At the Boltzmann equation in PET-OMat, on a structure that the potential relaxed and DFT didn't level, SmThN2I (P3m1) (temperature: 300) shows a MLIP-BTE fraction of phonon thermal conductivity arising from intermode tunneling at 300 K of 1 %, a MLIP-BTE ratio of four-phonon to total scattering for heat-conducting modes at T = 300 K of 17 % and a mean free path above which phonons carry half of the heat at 300 K (Boltzmann transport, machine-learned potential) of 30.3 nm.
According to Boltzmann equation in PET-OMat, on a structure that the potential relaxed and DFT didn't, CeThPt2Sn2 (P-4m2) (temperature: 300) has a MLIP-BTE fraction of phonon thermal conductivity arising from intermode tunneling at 300 K of 4 %, a MLIP-BTE ratio of four-phonon to total scattering for heat-conducting modes at T = 300 K of 10 % and a mean free path above which phonons carry half of the heat at 300 K (Boltzmann transport, machine-learned potential) of 22.5 nm.
According to Boltzmann equation in PET-MAD, on a structure that the potential relaxed and DFT didn't, RbSrBi (P4/nmm) (temperature: 300) has a MLIP-BTE fraction of phonon thermal conductivity arising from intermode tunneling at 300 K of 7 %, a MLIP-BTE ratio of four-phonon to total scattering for heat-conducting modes at T = 300 K of 12 % and a mean free path above which phonons carry half of the heat at 300 K (Boltzmann transport, machine-learned potential) of 4.7 nm.
At the Boltzmann equation in PET-MAD, on a structure that the potential relaxed and DFT didn't level, Ga2ZrSe4 (P-3m1) (temperature: 300) shows a MLIP-BTE fraction of phonon thermal conductivity arising from intermode tunneling at 300 K of 1 %, a MLIP-BTE ratio of four-phonon to total scattering for heat-conducting modes at T = 300 K of 8 % and a mean free path above which phonons carry half of the heat at 300 K (Boltzmann transport, machine-learned potential) of 64.8 nm.